Relaxed structures from a DFT study of the gas-phase ligand exchange MoF5 + TiCl4 → MoClF4 + TiCl3F

They can include metastable forms and fragments. Learned potentials proposed many of the starting structures.

The products' complex (4 Cl, 5 F, 1 Mo and 1 Ti atoms, doublet), relaxed in ωB97X-D3(BJ):
11
pbc="F F F"
Mo 0.444 -1.073 1.065
F 0.037 -0.699 -0.952
F -0.232 0.761 0.866
F -1.346 -1.574 1.225
F 0.56 -0.915 2.854
F 0.874 -2.708 0.475
Ti -0.538 1.128 -1.187
Cl -2.542 1.752 -0.734
Cl 0.838 2.773 -1.052
Cl -0.652 0.84 -3.326
Cl 2.556 -0.285 0.766

The products' complex (4 Cl, 5 F, 1 Mo and 1 Ti atoms, doublet), relaxed in ωB97X-V:
11
pbc="F F F"
Mo 0.445 -1.074 1.082
F 0.096 -0.66 -0.962
F -0.19 0.764 0.864
F -1.359 -1.533 1.18
F 0.505 -0.962 2.877
F 0.852 -2.699 0.456
Ti -0.535 1.136 -1.222
Cl -2.546 1.708 -0.716
Cl 0.817 2.804 -1.083
Cl -0.676 0.846 -3.36
Cl 2.589 -0.331 0.883

The products' complex (4 Cl, 5 F, 1 Mo and 1 Ti atoms, doublet), relaxed in ωB97X-D3(BJ):
11
pbc="F F F"
Mo 1.365 0.162 0.872
F 2.153 0.264 -0.753
F 0.159 0.116 2.221
F 2.428 1.436 1.649
F 2.4 -1.212 1.497
F 0.062 -1.075 -0.059
Ti -1.516 -0.171 -0.98
Cl -2.9 1.284 -1.813
Cl -0.269 1.719 -0.146
Cl -1.024 -1.251 -2.776
Cl -2.858 -1.272 0.289
